PBEsol predicts that monoclinic SnAg (space group P2/m) has an E_f of 0.05 eV atom⁻¹.

AM05 gives Zn4S2SeTe (space group I-42m) (remark: doubtful: it includes the strain energy of another functional's geometry) an E_f of -0.60 eV atom⁻¹.

PBEsol gives tetragonal Cd3Ni2Co (space group P4/mmm) an E_f of 0.16 eV atom⁻¹.

RPA@r²SCAN gives wurtzite BP (space group P63mc) an E_f of -0.50 eV atom⁻¹. Experiment gives BP (phase not stated) a formation enthalpy of -27.6 kcal/mol (298 K, crystalline, fluorine bomb calorimetry).